{"compound": "Sn_Ge-doped rutile-type GeO2 (P42/mnm) at 2.08% Ge-site occupancy (7.5×10^20 cm^-3)", "system": "periodic array of neutral dopants, at the undoped r2SCAN lattice, site symmetry mmm", "method": "r2SCAN", "remark": "not checked against measurements", "⟨d_NN⟩ around Sn [Å]": 2.007, "min. NN distance of Sn [Å]": 2.006, "longest Sn nearest-neighbor bond length [Å]": 2.008, "off-centre displacement of tin [Å]": 0.00, "⟨d_NN⟩ of the replaced atom in the pure host [Å]": 1.888}